| formula | case | method | remark | result |
|---|---|---|---|---|
| AlN(10-10), with one NH2 on each top Al and one H on each top N | band of the Mo-N stretch of NH bonded to Al and Mo (mixed with the Al-N stretch of NH bonded to Al and Mo; bend of NH bonded to Al and Mo; one mode per cell) at the reacting site after the step N-H* + MoO2Cl2 → N-MoO2Cl* + HCl, 0.9 nm² cell | rev-vdW-DF2 | the product may have lower forms | mean bond distance of the stretching bonds 1.942 Å |
| NH2-functionalized (101) face of α-cristobalite SiO2 (4.9 groups/nm²) | band of the symmetric C-H stretch of CH3 bonded to N (2 modes per cell) at the reacting site after the step N-H* + Hf(NEtMe)4 → N-Hf(NEtMe)3* + HNEtMe, in-plane cell area of 1.6 nm² | DFT (PBEsol) | one of several forms of this termination; the product may have lower forms | mean bond distance of the stretching bonds 1.113 Å |
| hydroxylated m-HfO2(-111) surface (OH coverage: 2.3 nm⁻² terminal, 2.3 nm⁻² bridging) | band of the antisymmetric C-H stretch of CH2 bonded to C and Zn (one mode per cell) at the reacting site after the step O-H* + ZnEt2 → O-ZnEt* + C2H6, in-plane cell area of 1.3 nm² | r²SCAN+rVV10 | the product may have lower forms | mean bond distance of the stretching bonds 1.095 Å; Cartesian force constant of the bonded pair projected onto the bond axis 29.7 eV/Å² |
| OH/H-terminated Si(100)-(2×1) (one of each per dimer, all OH on the same side of the dimer row) | band of the Si-H stretch of SiH bonded to three Si (2 modes per cell) at the reacting site after the step O-H* + MoO2Cl2 → O-MoO2Cl* + HCl, in-plane cell area of 1.2 nm² | rev-vdW-DF2 | the product may have lower forms | mean bond distance of the stretching bonds 1.502 Å |
| hydroxylated α-Al2O3(0001), with 15.3 bridging OH per nm² | band of the symmetric Si-C stretch of CH3 bonded to Si (mixed with the skeletal bend at Al bonded to six O; one mode per cell) at the reacting site after the step O-H* + SiMe3Cl → O-SiMe3* + HCl, 1.4 nm² cell | r²SCAN+rVV10 | the product may have lower forms | mean bond distance of the stretching bonds 1.883 Å; Cartesian force constant of the bonded pair projected onto the bond axis 13.7 eV/Å² |
| (0001) surface of β-Si3N4 bearing 6.0 NH2 and 6.0 NH per square nanometer | band of the C-H stretch of CH3 bonded to N (the 2nd highest in wavenumber of 3 such; one mode per cell) at the reacting site after the step N-H* + HfCp(NMe2)3 → N-Hf(C5H5)(NMe2)2* + HNMe2, in-plane cell area of 1.5 nm² | DFT (PBEsol) | the product may have lower forms | mean bond distance of the stretching bonds 1.103 Å |
| Ge(100)-(2×1), with one H on each dimer atom | band of the Ge-H stretch of GeH bonded to three Ge (one mode per cell) at the reacting site before the step Ge-H* + SiMe3(NMe2) → Ge-SiMe3* + HNMe2, 1.3 nm² cell | DFT (PBEsol) | - | mean bond distance of the stretching bonds 1.549 Å |